{"compound": "near-interface O vacancy in SiO₂/4H-SiC(112̄0)", "system": "within a-SiO₂, 4.9 Å beyond interface 1, first shell of 2 Si", "method": "hybrid DFT (HSE06)", "remark": "one site in one model; shallow levels aren't counted", "q(E_F = E_VBM), 4H-SiC [e]": 2, "defect charge state with the Fermi level at the conduction band edge of 4H-SiC [e]": 0.00}